Simulation summary

formula & space group & functional & result \\
\hline
Bi$_{2}$MgIrO$_{6}$ & No. 14 & r2SCAN meta-GGA & average Bader volume of Bi 17.3 Å3; average Bader volume of Mg 4.7 Å3; average Bader volume of Ir 12.1 Å3; average Bader volume of O 12.3 Å3 \\
Hf$_{4}$AgIn & No. 65 & r2SCAN meta-GGA & average Bader volume of Hf 19.2 Å3; average Bader volume of Ag 23.8 Å3; average Bader volume of In 24.9 Å3 \\
Rb$_{3}$KO$_{2}$ & No. 12 & r²SCAN+rVV10 & average Bader volume of Rb 26.4 Å3; average Bader volume of K 20.6 Å3; average Bader volume of O 21.7 Å3 \\
SrMg$_{2}$Ga$_{4}$Al & No. 166 & r2SCAN meta-GGA & average Bader volume of Sr 21.2 Å3; average Bader volume of Mg 7.9 Å3; average Bader volume of Ga 29.8 Å3; average Bader volume of Al 15.2 Å3 \\
C$_{6}$H$_{18}$N$_{16}$O$_{6}$ & No. 2 & r²SCAN+rVV10 & average Bader volume of C 5.5 Å3; average Bader volume of H 2.8 Å3; average Bader volume of O 16.5 Å3; average Bader volume of N 12.9 Å3 \\
DyScSb & P4/nmm & r²SCAN+rVV10 & average Bader volume of Dy 21.5 Å3; average Bader volume of Sc 15.4 Å3; average Bader volume of Sb 38.8 Å3 \\
RhPdSn$_{4}$ & No. 123 & r2SCAN meta-GGA & average Bader volume of Rh 21.0 Å3; average Bader volume of Pd 21.0 Å3; average Bader volume of Sn 22.4 Å3 \\
Sc$_{4}$Pd$_{3}$Pt$_{2}$ & No. 12 & r2SCAN meta-GGA & average Bader volume of Sc 10.4 Å3; average Bader volume of Pd 21.2 Å3; average Bader volume of Pt 25.4 Å3 \\
lithium aluminum nitride & No. 206 & r2SCAN meta-GGA & average Bader volume of Li 2.9 Å3; average Bader volume of Al 3.9 Å3; average Bader volume of N 19.9 Å3 \\
Sc4AuGeO & Cmcm & r2SCAN meta-GGA & average Bader volume of Sc 11.5 Å3; average Bader volume of Au 36.2 Å3; average Bader volume of Ge 33.7 Å3; average Bader volume of O 11.8 Å3 \\
Ta$_{14}$NbIr & No. 65 & r2SCAN meta-GGA & average Bader volume of Ta 17.4 Å3; average Bader volume of Nb 16.2 Å3; average Bader volume of Ir 23.2 Å3 \\
Mn4ZnAlC2 & P-6m2 & r2SCAN meta-GGA & average Bader volume of Mn 10.7 Å3; average Bader volume of Zn 15.8 Å3; average Bader volume of Al 14.0 Å3; average Bader volume of C 9.3 Å3 \\
CsRbBi & No. 160 & r²SCAN+rVV10 & average Bader volume of Cs 43.1 Å3; average Bader volume of Rb 33.9 Å3; average Bader volume of Bi 65.9 Å3 \\
SmEr$_{3}$S$_{6}$ & No. 11 & r2SCAN meta-GGA & average Bader volume of Sm 17.6 Å3; average Bader volume of Er 14.8 Å3; average Bader volume of S 27.9 Å3 \\
Nd$_{3}$B$_{2}$N$_{4}$ & No. 71 & r2SCAN meta-GGA & average Bader volume of Nd 17.3 Å3; average Bader volume of B 5.3 Å3; average Bader volume of N 14.6 Å3 \\
La$_{6}$Mg$_{5}$Ag & No. 65 & r2SCAN meta-GGA & average Bader volume of La 31.7 Å3; average Bader volume of Mg 29.0 Å3; average Bader volume of Ag 35.1 Å3 \\
C$_{8}$H$_{16}$N$_{4}$S$_{2}$ & No. 15 & r²SCAN+rVV10 & average Bader volume of C 7.9 Å3; average Bader volume of H 5.5 Å3; average Bader volume of N 13.2 Å3; average Bader volume of S 31.1 Å3 \\
Y$_{4}$Zr$_{2}$In$_{3}$N$_{3}$ & No. 15 & r2SCAN meta-GGA & average Bader volume of Y 15.6 Å3; average Bader volume of Zr 16.0 Å3; average Bader volume of In 32.7 Å3; average Bader volume of N 15.0 Å3 \\
Zn$_{2}$BeO$_{3}$ & No. 44 & r2SCAN meta-GGA & average Bader volume of Zn 10.0 Å3; average Bader volume of Be 1.5 Å3; average Bader volume of O 12.7 Å3 \\
La3MgNi3 & Cmcm & r2SCAN meta-GGA & average Bader volume of La 24.9 Å3; average Bader volume of Mg 9.5 Å3; average Bader volume of Ni 23.9 Å3 \\
Zr$_{2}$Rh$_{6}$C & No. 225 & r2SCAN meta-GGA & average Bader volume of Zr 12.2 Å3; average Bader volume of Rh 16.1 Å3; average Bader volume of C 6.8 Å3 \\
CrRh$_{6}$Ir & No. 123 & r2SCAN meta-GGA & average Bader volume of Cr 9.7 Å3; average Bader volume of Rh 14.1 Å3; average Bader volume of Ir 15.2 Å3 \\
BaLaPt$_{2}$ & No. 166 & r2SCAN meta-GGA & average Bader volume of Ba 26.7 Å3; average Bader volume of La 21.8 Å3; average Bader volume of Pt 35.0 Å3 \\
C17H12O5 & P21 & r²SCAN+rVV10 & average Bader volume of C 9.5 Å3; average Bader volume of H 6.3 Å3; average Bader volume of O 13.9 Å3 \\
C$_{10}$H$_{12}$N$_{6}$O & No. 15 & r²SCAN+rVV10 & average Bader volume of C 8.9 Å3; average Bader volume of H 6.2 Å3; average Bader volume of O 15.3 Å3; average Bader volume of N 17.6 Å3 \\
Ca$_{2}$Pd$_{2}$Pt$_{4}$P & No. 139 & r2SCAN meta-GGA & average Bader volume of Ca 11.9 Å3; average Bader volume of Pd 18.3 Å3; average Bader volume of Pt 21.2 Å3; average Bader volume of P 10.9 Å3 \\
CrFe$_{2}$Rh$_{3}$ & No. 65 & r2SCAN meta-GGA & average Bader volume of Cr 10.4 Å3; average Bader volume of Fe 10.3 Å3; average Bader volume of Rh 16.9 Å3 \\
C8H8Br2 & P21/c & r²SCAN+rVV10 & average Bader volume of C 10.3 Å3; average Bader volume of H 6.2 Å3; average Bader volume of Br 34.2 Å3 \\
W$_{4}$Cr & No. 87 & r2SCAN meta-GGA & average Bader volume of W 16.1 Å3; average Bader volume of Cr 11.1 Å3 \\
Ba$_{2}$Fe$_{3}$HP$_{6}$O$_{22}$ & No. 2 & r²SCAN+U & average Bader volume of Ba 25.3 Å3; average Bader volume of Fe 7.4 Å3; average Bader volume of H 1.0 Å3; average Bader volume of P 2.8 Å3; average Bader volume of O 15.6 Å3 \\
YV2Ru2 & I4/mmm & r2SCAN meta-GGA & average Bader volume of Y 15.5 Å3; average Bader volume of V 11.7 Å3; average Bader volume of Ru 24.5 Å3 \\
Y2PdCu3 & Pmm2 & r2SCAN meta-GGA & average Bader volume of Y 15.6 Å3; average Bader volume of Pd 24.0 Å3; average Bader volume of Cu 19.0 Å3 \\